Simulation summary

amorphous oxide of In and Zn in the atomic ratio 1:5, 15 non-hydroxyl O atoms (those within 4 Å of the defect) at an O vacancy holding two H (charge +2; as one H on metal and a hydroxyl; the missing O was bonded to 2 In and 2 Zn; nearest metals Zn at 1.9 Å, Zn at 1.9 Å, In at 2.6 Å, In at 2.9 Å and Zn at 3.3 Å) | r²SCAN (remark: not checked against measurements; a learned potential made the glass; without the cell's charged background, about 0.2 eV higher per unit of positive charge) | site-averaged initial-state O 1s CLBE shift relative to the same sites without the defect 0.04 eV
amorphous In-Ga-Zn oxide (In:Ga:Zn = 3:1:1), 11 non-hydroxyl O atoms (those within 4 Å of the defect) at interstitial H (charge -1; as a hydroxyl; nearest metals Zn at 2.3 Å, In at 2.5 Å, Zn at 2.5 Å, In at 2.7 Å and In at 3.0 Å) | r²SCAN (remark: not checked against measurements; a learned potential made the glass; metals trap two of the electrons, and in HSE06 such forms are almost never as stable as charge +1; without the cell's charged background, about 0.2 eV higher per unit of positive charge) | site-averaged initial-state O 1s CLBE shift relative to the same sites without the defect -0.21 eV
amorphous oxide of In and Ga in the atomic ratio 1:2, 108 O atoms, defect-free, quenched sample 6 | r²SCAN (remark: not checked against measurements; a learned potential made the glass) | mean O 1s core-level binding-energy shift in the initial-state approximation for the 5 sites coordinated by 1 In and 3 Ga, referenced to the mean of all O sites 0.29 eV
amorphous oxide of Ga and Zn in the atomic ratio 2:1, 16 O atoms (those within 4 Å of the defect) at an O vacancy holding two H (charge 0; as two H on metals; the missing O was bonded to 2 Ga and 1 Zn; nearest metals Ga at 1.7 Å, Zn at 1.8 Å, Ga at 2.1 Å, Ga at 3.0 Å and Ga at 3.3 Å) | r²SCAN (remark: not checked against measurements; a learned potential made the glass) | site-averaged initial-state O 1s CLBE shift relative to the same sites without the defect -0.10 eV
amorphous oxide of In and Ga in the atomic ratio 1:1, 20 O atoms (those within 4 Å of the defect) at an O vacancy with one H 3.7 Å away (charge -1; as H on metal; the missing O was bonded to 1 In and 2 Ga; the metals nearest to the vacant site are In at 1.5 Å, In at 2.0 Å, In at 2.4 Å, In at 3.3 Å and Ga at 3.3 Å) | r²SCAN (remark: not checked against measurements; a learned potential made the glass; it may ionize in a larger cell; metals trap two of the electrons, and in HSE06 such forms are almost never as stable as charge +1; without the cell's charged background, about 0.2 eV higher per unit of positive charge) | site-averaged initial-state O 1s CLBE shift relative to the same sites without the defect -0.07 eV
In-Ga-Zn oxide (amorphous, 1:2:1 metal atomic ratio), 10 non-hydroxyl O atoms (those within 4 Å of the defect) at interstitial H (charge +1; as a hydroxyl; nearest metals Zn at 2.4 Å, Ga at 2.4 Å, In at 2.6 Å, In at 2.6 Å and In at 2.7 Å) | r²SCAN (remark: not checked against measurements; a learned potential made the glass; without the cell's charged background, about 0.2 eV higher per unit of positive charge) | site-averaged initial-state O 1s CLBE shift relative to the same sites without the defect 0.21 eV
amorphous oxide of Ga and Zn in the atomic ratio 1:2, 11 O atoms (those within 4 Å of the defect) at interstitial H (charge -1; as H on metal; nearest metals Ga at 1.6 Å, Ga at 2.4 Å, Zn at 3.0 Å, Zn at 3.2 Å and Zn at 3.3 Å) | r²SCAN (remark: not checked against measurements; a learned potential made the glass; usually not the lowest form at this charge; includes a lasting rearrangement of the glass; without the cell's charged background, about 0.2 eV higher per unit of positive charge) | site-averaged initial-state O 1s CLBE shift relative to the same sites without the defect -0.01 eV
amorphous oxide of In and Zn in the atomic ratio 1:1, 13 O atoms (those within 4 Å of the defect) at interstitial H (charge -1; as H on metal; nearest metals In at 1.8 Å, Zn at 2.6 Å, In at 3.1 Å, Zn at 3.1 Å and Zn at 3.1 Å) | r²SCAN (remark: not checked against measurements; a learned potential made the glass; usually not the lowest form at this charge; without the cell's charged background, about 0.2 eV higher per unit of positive charge) | site-averaged initial-state O 1s CLBE shift relative to the same sites without the defect -0.11 eV
amorphous In-Zn oxide (In:Zn = 5:1), 13 O atoms (those within 4 Å of the defect) at an O vacancy (charge +2; the missing O was bonded to 2 In and 1 Zn; nearest metals Zn at 2.3 Å, In at 2.3 Å, In at 2.5 Å, Zn at 3.0 Å and Zn at 3.1 Å) | r²SCAN (remark: not checked against measurements; a learned potential made the glass; without the cell's charged background, about 0.2 eV higher per unit of positive charge) | site-averaged initial-state O 1s CLBE shift relative to the same sites without the defect 0.26 eV
amorphous In-Ga oxide (In:Ga = 1:5), 12 non-hydroxyl O atoms (those within 4 Å of the defect) at interstitial H (charge +1; as a hydroxyl; nearest metals Ga at 2.3 Å, In at 2.4 Å, Ga at 2.5 Å, In at 2.7 Å and Ga at 2.8 Å) | r²SCAN (remark: not checked against measurements; a learned potential made the glass; without the cell's charged background, about 0.2 eV higher per unit of positive charge) | site-averaged initial-state O 1s CLBE shift relative to the same sites without the defect 0.17 eV
amorphous Ga-Zn oxide (Ga:Zn = 1:1), 13 O atoms (those within 4 Å of the defect) at interstitial H (charge -1; as H on metal; nearest metals Zn at 1.6 Å, Zn at 1.7 Å, Ga at 3.2 Å, Ga at 3.2 Å and Ga at 3.5 Å) | r²SCAN (remark: not checked against measurements; a learned potential made the glass; usually not the lowest form at this charge; includes a lasting rearrangement of the glass; without the cell's charged background, about 0.2 eV higher per unit of positive charge) | site-averaged initial-state O 1s CLBE shift relative to the same sites without the defect 0.00 eV
In-Ga-Zn oxide (amorphous, 1:4:1 metal atomic ratio), 13 O atoms (those within 4 Å of the defect) at an O vacancy (charge +2; the missing O was bonded to 2 Ga and 1 Zn; nearest metals Ga at 1.6 Å, Ga at 2.4 Å, Zn at 2.7 Å, Ga at 3.0 Å and Ga at 3.5 Å) | r²SCAN (remark: not checked against measurements; a learned potential made the glass; includes a lasting rearrangement of the glass; without the cell's charged background, about 0.2 eV higher per unit of positive charge) | site-averaged initial-state O 1s CLBE shift relative to the same sites without the defect 0.41 eV
amorphous oxide of In and Zn in the atomic ratio 1:2, 10 non-hydroxyl O atoms (those within 4 Å of the defect) at interstitial H (charge -1; as a hydroxyl; nearest metals Zn at 2.2 Å, Zn at 2.4 Å, Zn at 2.5 Å, In at 2.7 Å and In at 2.7 Å) | r²SCAN (remark: not checked against measurements; a learned potential made the glass; metals trap two of the electrons, and in HSE06 such forms are almost never as stable as charge +1; includes a lasting rearrangement of the glass; without the cell's charged background, about 0.2 eV higher per unit of positive charge) | site-averaged initial-state O 1s CLBE shift relative to the same sites without the defect 0.07 eV
amorphous In-Ga-Zn oxide (In:Ga:Zn = 2:1:1), 11 O atoms (those within 4 Å of the defect) at an O vacancy (charge 0; the missing O was bonded to 3 In and 1 Zn; nearest metals Zn at 1.5 Å, In at 2.1 Å, In at 2.1 Å, In at 2.6 Å and In at 3.5 Å) | r²SCAN (remark: not checked against measurements; a learned potential made the glass; it may ionize in a larger cell) | site-averaged initial-state O 1s CLBE shift relative to the same sites without the defect 0.10 eV
In-Ga-Zn oxide (amorphous, 1:3:2 metal atomic ratio), 12 non-hydroxyl O atoms (those within 4 Å of the defect) at interstitial H (charge +1; as a hydroxyl; nearest metals Ga at 2.3 Å, Ga at 2.4 Å, Zn at 2.5 Å, Zn at 2.9 Å and Ga at 3.1 Å) | r²SCAN (remark: not checked against measurements; a learned potential made the glass; includes a lasting rearrangement of the glass; without the cell's charged background, about 0.2 eV higher per unit of positive charge) | site-averaged initial-state O 1s CLBE shift relative to the same sites without the defect 0.07 eV